First-principles data

We ran r²SCAN on TaNiGa (space group P6̄m2) and found that its volume per atom is 14.1 Å³/atom. We ran N12 on a neutral Sn-on-Cd antisite in Na2CdSnO4 (space group P2/m) (32-atom cell, from the pure elements) (remark: doubtful: it includes the strain energy of another functional's geometry) and found that its E_f is 0.76 eV. We ran HISS on TaNiP (space group Pnma) and found that its N(E) within ~0.4 eV of EF is 0.171 states/eV per atom. When SnGe₂SiSe₇S (space group P1) is calculated with r²SCAN, the volume per atom is 28.4 Å³/atom. We ran TM on TiPt₂Cu(110) (space group P4/mmm) (t_film = 6.8 Å) and found that its vacuum work function is 4.89 eV. We ran PBEsol on Nb₂TaV₂Al (space group C2/m) and found that its volume per atom is 15.9 Å³/atom. We ran PBEsol on MgIn₂S₂Te₂ (space group C2) and found that its effective mass of electrons is 0.17 mₑ. We ran WC on a (001)-oriented slab of Au₅Ag₆Ga (~12 Å thick ({110} of the parent tetragonal lattice), outermost Ag replaced by In) (remark: doubtful) and found that its vacuum work function is 4.22 eV. We ran r²SCAN on an O-for-N substitution (next to 6 Hf) in Hf₂ZrTiN₄ (space group P3m1) (1 in every 16 substituted) and found that its cell parameter a is 3.106 Å, its cell length c is 10.76 Å, its mean dopant-site bond length (CN = 6) is 2.298 Å and its relative change in mean atomic volume is 0.073 %. When CsRb3C4O4 (space group Amm2) is calculated with PBEsol, the effective mass of electrons is 0.60 mₑ. When Ta₅W₄Al(110) (space group P4/mmm) (t_film = 6.9 Å) is calculated with EAM (force field), the E_surf is 2.04 J/m2. When a Co-for-Ru substitution in LaYRu₄ (space group F4̄3m) (1 in every 16 substituted) is calculated with PBEsol, the N(E) within ~0.4 eV of EF is 1.353 states/eV per atom and the spin polarisation near the Fermi level is -4.55 %. We ran HSE06 on chalcopyrite CuAlS₂ and found that its theoretical band gap is 3.19 eV. Measurements on it find a band gap of 3.46 eV (chalcopyrite). We ran N12-SX on a (100)-oriented slab of PtSiS (film thickness ~9 Å) and found that its theoretical smallest direct gap is 0.666 eV. We ran PET-MAD-S 1.6 (machine-learned potential) on TaV₄Mo₅ (space group P4/mmm) (remark: without LO-TO splitting) and found that its highest phonon wavenumber at q = 0 (without LO–TO splitting) is 266 cm⁻¹. We ran LDA on InAl₅As₆ (space group C2) and found that its hole effective mass (harmonic mean over directions) is 0.206 mₑ. We ran AM05 on the neutral Pd vacancy (site 1 of 2) in Ti₂WPd₃Ge₃ (space group Amm2) (36-atom simulation cell, with respect to the elemental phases) (remark: doubtful: it includes the strain energy of another functional's geometry) and found that its E_f is 1.53 eV. When Sn2SiGe2 (space group C2/m) is calculated with WC, the N(E) within ~0.2 eV of EF is 0.499 states/eV per atom. We ran PBEsol on a Re-for-In substitution in NaCl-type InSe (1 in every 16 substituted) and found that its N(E) within ~0.4 eV of EF is 0.378 states/eV per atom. When a (100)-oriented slab of MgCdZn₄O₆ (~13 Å thick ({001} of the parent tetragonal lattice), outermost Zn replaced by Cu) is calculated with PBEsol+DMFT, the max. long-lived d moment (PM state) is 0.557 μB, the largest instantaneous d-shell magnetic moment is 0.929 μB and the mass enhancement m*/m is 1.584. We ran PBEsol on YPd₅Al₂(100) (space group I4/mmm) (t_film = 6.1 Å) and found that its E_surf is 1.70 J/m2. When TiCr₃CuTe₈ (space group R3m) is calculated with HSE06, the magnetic moment is 0.65 μB/atom. When Y₄AgZn (space group P4/mmm) is calculated with r²SCAN, the cell parameter a is 3.577 Å, the cell length c is 12.66 Å, the ρ is 5.421 g/cm^3, the mean nearest-neighbour (NN) spacing is 3.096 Å and the minimum nearest-neighbour distance is 3.064 Å. We ran r²SCAN on the neutral Fe vacancy (4-fold site) in MgCr₃Fe₂O₈ (space group R3m) (28-atom simulation cell, with respect to the elemental phases) (remark: doubtful: the reference from which the result counts may be unsound) and found that its E_f is 2.24 eV.